r²SCAN+rVV10 predicts that RbAg2Cd2Cl7 in I4/mmm has a distance to the next valence band of 0.00 eV.
r²SCAN+rVV10 predicts that Li2LaPaTe4 in P2/m has a formation energy of -1.29 eV per atom.
DFT-r2SCAN predicts that Bi3BS6 in Cmc2_1, orthorhombic has a formation energy of -0.37 eV per atom.
r²SCAN+rVV10 predicts that La5Se6 in C2/m, monoclinic has a shear modulus of 30.2 GPa, a Young's modulus of 77.1 GPa, a Poisson ratio of 0.28, a density of 5.81 g/cm³, a hydrostatic bulk modulus of 57.6 GPa and a universal anisotropy index of 2.1.
DFT-r2SCAN gives Th2Fe2In in Cmmm, orthorhombic a field gradient Vzz (In) of -10.1 ×10²¹ V/m², a field gradient's asymmetry (In) of 0.41, a quadrupole coupling size (In) of 189 MHz and a highest NQR line (In) of 31.1 MHz.
r²SCAN+U predicts that Na5CeO4 in C2/m, monoclinic has a states at the Fermi level per eV per atom of its element (Ce 5d) of 0.008, a states at the Fermi level per eV per atom of its element (Ce 4f) of 0.050 and a states at the Fermi level per eV per atom of its element (O 2p) of 0.019.
DFT-r2SCAN predicts that Eu2RhPdGa4 in Amm2, orthorhombic has an electrons per atom (filled shells, Pd 4d) of 9.2, a band centre from the Fermi level (filled shells, Pd 4d) of -3.65 eV, an electrons per atom (filled shells, Ga 4s) of 1.1, a band centre from the Fermi level (filled shells, Ga 4s) of -6.48 eV, an electrons per atom (filled shells, Ga 4p) of 2.0 and a band centre from the Fermi level (filled shells, Ga 4p) of -2.76 eV.
DFT-r2SCAN predicts that ordered CoSb0.25As0.75 in Pm, monoclinic has an electrons per atom (filled shells, As 4s) of 1.7, a band centre from the Fermi level (filled shells, As 4s) of -11.83 eV, an electrons per atom (filled shells, As 4p) of 3.6 and a band centre from the Fermi level (filled shells, As 4p) of -4.36 eV.